Calculated properties

Crystal, Symmetry, Case, Functional, Remark, Result
4H-silicon carbide, -, "O-vacancy pair (O(C)–V(Si)), on the hexagonal site of C and the quasi-cubic site of Si, net spin 2 μB at charge 0 and 1 μB at charge -1", HSE06 hybrid DFT, "such barriers missed their lab check, and real ones can be far lower", Marcus activation energy for electron capture by the defect in charge state 0 0.53 eV; hole capture barrier from Marcus theory (initial charge state -1) 2.02 eV
silicon, -, "S-Ni pair (S(Si)–Ni(i)), net spin 0 μB at charge +2 and 1 μB at charge +1", HISS, "other motions may carry the capture; such barriers missed their lab check, and real ones can be far lower", Marcus activation energy for electron capture by the defect in charge state +2 0.38 eV
monoclinic HfO2, P21/c, "Au on Hf's site, net spin 1 μB at charge -2 and 0 μB at charge -3", HSE06 hybrid DFT, "it has rearranged away from the named sites; the carrier changes its orbital on the way; one vibration describes it poorly; the host also self-traps holes; such barriers missed their lab check, and real ones can be far lower", hole capture barrier from Marcus theory (initial charge state -3) 0.38 eV
α-quartz silica, -, "oxygen–silicon divacancy (V(O)–V(Si)), net spin 0 μB at charge +2 and 1 μB at charge +1, in a metastable form at charge +2", DD-r2SCAN, "a lower electronic state was found; it has rearranged away from the named sites; one charge is never the lowest (negative U); an unsure charge correction; other motions may carry the capture; the carrier changes its orbital on the way; one vibration describes it poorly; such barriers missed their lab check, and real ones can be far lower", Marcus activation energy for electron capture by the defect in charge state +2 0.80 eV
gallium nitride, -, "Ga-on-N antisite, net spin 3 μB at charge +1 and 2 μB at charge 0", HISS, "such barriers missed their lab check, and real ones can be far lower", "Marcus activation energy for electron capture by the defect in charge state +1 0.35 eV; classical thermal barrier for hole capture from the 1D configuration-coordinate model, starting charge state 0 1.93 eV; hole capture barrier from Marcus theory (initial charge state 0) 1.42 eV"
beta-silicon nitride, "P6_3/m, hexagonal", "Ti interstitial defect, net spin 3 μB at charge +1 and 2 μB at charge 0", HISS, "one charge is never the lowest (negative U); the carrier changes its orbital on the way; such barriers missed their lab check, and real ones can be far lower", Marcus activation energy for electron capture by the defect in charge state +1 0.00 eV
beta-gallium(III) oxide, "C2/m, monoclinic", "substitutional C impurity at the O site, on the O site with 3 Ga neighbours at a mean 1.87 Å, net spin 0 μB at charge 0 and 1 μB at charge -1", HSE06 hybrid DFT, "one vibration describes it poorly; from an extrapolated curve; such barriers missed their lab check, and real ones can be far lower", Marcus activation energy for electron capture by the defect in charge state 0 0.32 eV